When Sr$_2$HfTiO$_6$ in Amm2 ((001)-plane biaxial strain: +1%) is calculated with DFT-PBEsol, the maximum distance from Ti to its first-shell neighbors is 1.935 Å and the ε$_{zz}$ (z normal to the (001) plane) is -0.758 %.

We ran DFT-r2SCAN on Cs3AgS in P63/mmc and found that its electron effective mass is 0.57 m_0.

We ran DFT-PBE on TiAl3-type VPd$_3$ (in the TaPd$_3$ lattice) and found that its computed electronic band gap is 0.00 eV.

We ran DFT-PBE on NbFeGa in Pnma and found that its volume is 14.9 A^3/atom.